First-principles data

SrPbTi2O6 (P4/mmm), -3% biaxial strain in the (001) plane, other dimensions held / DFT (LDA) / reciprocal of the direction-averaged inverse hole effective mass 0.729 mₑ
O6SnSr2Zr (I4/m, tetragonal), +2.25% biaxial strain in the (001) plane, other dimensions held / PBE0@PBE / calculated band gap 6.34 eV
CGeSeSn (R3m, rhombohedral), at 2 GPa / PET-OMat-S (machine-learned potential) / volume 19.2 A^3/atom
Mg2O6SnZr (P4/mmm, tetragonal) / DFT (LDA) / CBM effective mass 0.26 mₑ